## monoclinic C2H5FeN2O3S (C2/c)
r²SCAN+rVV10 results
density of states effective mass for electrons: 13 m_e
effective density of states in the conduction band at 300 K: 1.1e+21 per cm³
CB1–CB2 separation within the CBM spin channel: 0.00 eV
hole effective mass mp*: 4.6 m_e
valence-band density-of-states effective mass: 6.2 m_e
hole effective density of states (Nv) at 300 K: 3.9e+20 per cm³

## HgCdTeSe (R3m)
r²SCAN+rVV10 results
partial DOS of Hg 5d states at EF per eV and Hg atom: 0.001
partial DOS of Cd 4d states at EF per eV and Cd atom: 0.00
partial DOS of Te 5s states at EF per eV and Te atom: 0.00
partial DOS of Te 5p states at EF per eV and Te atom: 0.008
partial DOS of Se 4p states at EF per eV and Se atom: 0.001

## Mg2Ir3Sn (Cmmm)
DFT (r2SCAN) results
density of states at the Fermi energy including spin-orbit interaction: 0.20 per eV per atom

## OsOBrCl (Imm2)
r²SCAN+rVV10 results
chlorine 3p occupation number per atom: 5.3
centre of gravity of the occupied Cl 3p states with respect to the top of the valence band: -4.47 eV

## tetragonal CaAuAl (P4/nmm)
DFT (r2SCAN) results
modulus of rigidity: 31.0 GPa
elastic modulus (E): 80.4 GPa
Poisson ratio (ν): 0.30
mass density: 6.60 g/cm³
bulk modulus B: 65.5 GPa
elastic anisotropy index Aᵁ: 0.34

## orthorhombic Zr5Bi (Cmmm)
DFT (r2SCAN) results
ε2^inter(3 eV): 16
ε2^inter(5 eV): 8.9

## triclinic AgGeH2F8 (P-1)
r²SCAN+rVV10 results
splitting between the top valence band and the next same-spin band: 0.18 eV

## rhombohedral NiTcF6 (R-3)
r²SCAN+U results
average QTAIM atomic volume of Ni: 8.7 Å³
average QTAIM atomic volume of Tc: 10.4 Å³
average QTAIM atomic volume of F: 13.7 Å³